Formula; Space group; Case; Theory; Theoretical energy band gap [eV]
Al2GaO6Sc; R3; +3.6% biaxial strain parallel to (10-10); LDA; 4.02
rhombohedral O8P2Pb3; -; +3% biaxial strain parallel to (11-20); HSE06@PBE; 4.52